DFT results

LaBiIn$_{2}$O$_{6}$ (Pmn2$_{1}$, No. 31), +1% (010) biaxial strain
functional: r2SCAN
calculated minimum direct band gap: 3.341 eV

BeHg$_{2}$ZnTe$_{4}$ (R3m, No. 160)
functional: evGW0@r2SCAN
calculated minimum direct band gap: 1.151 eV

ScGaO3 (Pmn21)
functional: GW (G0W0@r2SCAN)
calculated minimum direct band gap: 5.331 eV

In3IrO6 (R-3)
functional: r2SCAN
calculated minimum direct band gap: 0.513 eV

Rb$_{2}$CaHgF$_{6}$ (Fm$\bar{3}$m, No. 225)
functional: r2SCAN
calculated minimum direct band gap: 4.264 eV

CaSnO3 (R-3), -3% biaxial strain in the (0001) plane
functional: r2SCAN
calculated minimum direct band gap: 4.367 eV

Mg3Ga2P4 (C2/c), at 6 GPa
functional: HSE06
calculated minimum direct band gap: 1.518 eV

AlGa3S4Br4 (Cm), on the lattice of AlGa3S4I4
functional: r2SCAN
calculated minimum direct band gap: 2.858 eV